Calculated properties

Calculations on AlF* on Rh(100) (in-plane cell area 1.16 nm²) with RPBE//rev-vdW-DF2 (remark: not checked against measurements) yield a coverage-averaged adsorption energy at 0.9/nm², per adsorbate, negative when stable of -3.22 eV, a coverage-averaged adsorption energy at 3.4/nm², per adsorbate, negative when stable of -3.38 eV, a coverage-averaged adsorption energy at 6.9/nm², per adsorbate, negative when stable of -3.37 eV, a coverage-averaged adsorption energy at 8.6/nm², per adsorbate, negative when stable of -3.35 eV, a coverage-averaged adsorption energy at 10.3/nm², per adsorbate, negative when stable of -3.31 eV and a coverage-averaged adsorption energy at 11.2/nm², per adsorbate, negative when stable of -3.23 eV.